Simulation summary

1. Y2MnSe4 (space group Fd-3m): r²SCAN+rVV10 and PBEsol+U static dielectric constant κ 13.7
2. C7H3KN2O6 (space group C2/c): r²SCAN and r²SCAN+rVV10 static dielectric constant κ 4.2